{"formula": "TiN(111), with a full layer of O in the places of the next N, and H on one O in three", "case": "reaction O-H* + WF6 → O-WF5* + HF (first ligand exchange), 0.93 nm² cell", "xc": "r²SCAN+rVV10", "transition-state interatomic distance of the H–F bond made in the reaction [angstrom]": 0.95, "transition-state interatomic distance of the W–O bond made in the reaction [angstrom]": 2.11, "d(O–H) at the TS (bond cleaved) [angstrom]": 1.62, "d(W–F) at the TS (bond cleaved) [angstrom]": 2.79, "minimum possible magnitude of the imaginary frequency at the saddle point [1/cm]": 65}